DFT results

r2SCAN meta-GGA run on BaLaMg2Sn2 (space group #164) finished: CIE 1976 lightness = 73, CIELAB a* = -1, CIELAB b* = -3, CIELAB chroma C* = 3
r2SCAN meta-GGA run on NiPt2V (space group #139) finished: CIE 1976 lightness = 85, CIELAB a* = -1, CIELAB b* = -3, CIELAB chroma C* = 3